Computed values

Calculations on Si2O3Cl2 (P321) with r2SCAN+rVV10 yield an exfoliation energy (E_exf) of 5.1 meV Å⁻².